Calculated properties

trigonal VPt2S2Se4 (space group P3m1, #156), spins alternating (0001) planes by r2SCAN+D3(BJ) → calculated band gap 0.00 eV